Sb2Te3, Bi_Te center (6-fold site) in a sheet, -0.5% in-plane biaxial strain, 16.7% Bi doping by GGA-PBE -> vacuum work function 4.79 eV
monoclinic As15Te (Cm, #8), distant dopant pair by GGA-PBEsol -> calculated energy gap between occupied and unoccupied states 0.000 eV
monoclinic Ga6P3Sb2As(1 0 0) surface (C2, #5), film thickness 12.3 Å by r²SCAN -> ionisation energy 5.10 eV
tetragonal Mg3MnTe4 (P-4m2, #115), V_Te⁰ center (next to 4 Mg), 32-atom host supercell by GGA-PBE -> total spin magnetic moment of the cell 0.003 μ_B, largest local spin magnetic moment μ_spin 4.191 μ_B
monoclinic ordered Sc0.75Ga0.25N (C2/m, #12) by DFT-LDA -> m_e* 0.32 m_0
orthorhombic TaWC2 (Pmm2, #25), W_Ta⁰ center, 32-atom cell, chemical potentials of the pure elements by GGA-PBEsol -> E_f -0.07 eV
trigonal PtPBr (P3m1, #156), O_P center, site fraction 1/9 by r²SCAN+D3(BJ) -> cell length a 3.487 angstrom, length of lattice vector c 6.042 angstrom, average of the 3 shortest interatomic distances from the doping site 2.171 angstrom, atomic volume change ΔΩ/Ω_0 -2.817 %
rhombohedral ordered AlP0.6As0.4 (R3m, #160), Sn_As center (site 1 of 2), site fraction 1/8 by mBJ (remark: doubtful: the moment doesn't fit the electron count, so bands are partly filled on this k-mesh) -> total spin magnetic moment of the cell 0.555 μ_B, largest local spin magnetic moment μ_spin 0.228 μ_B